Calculated properties

gas-phase protolysis MoHCp(CO)3 + HI → MoHI(CO)3 + CpH | ωB97X-D3(BJ) | length of the new molybdenum–iodine bond in the first reaction product 2.59 Å | Mo–I Mayer bond order in the first product (new bond) 1.03 | Hirshfeld charge of Mo in the first product 0.35 e | length of the newly formed H–C bond in the second product 1.11 Å | BO_Mayer(H–C) of the new bond in product 2 0.92